Zr₁₄CsS₁₂ (No. 65) by r2SCAN => calculated E_gap 0.0 eV
In₄Cd₂Li₃NaS₁₀ (No. 4), start: r²SCAN by GW (G₀W₀@r2SCAN) => calculated E_gap 3.5 eV
TbNi2Si2 (P4/nmm) by r2SCAN (remark: 4f levels left out) => calculated E_gap 0.0 eV
NiSb₂₃O₃₃(OH)₃·H₂O (No. 1) by HSE06 => calculated E_gap 3.1 eV
Pd₃NaAsP₅ (No. 9) by HSE06 => calculated E_gap 1.2 eV
BiSr₂ (No. 122) by r2SCAN => calculated E_gap 0.2 eV
NbKO₂ (No. 187) by HSE06 => calculated E_gap 1.8 eV
Zr₂TeS₃ (No. 164) by HSE06 => calculated E_gap 0.6 eV
Sr3Mg4ON4 (R-3m) by HSE06 => calculated E_gap 3.1 eV
Nb₁₁PdSr₈BaTl₃O₄₀ (No. 6) by r2SCANh => calculated E_gap 2.1 eV
ScAuMg₂O₄ (No. 164) by HSEsol => calculated E_gap 3.1 eV
Ag15ZnSiP15N32 (I-4) by r2SCANh => calculated E_gap 3.1 eV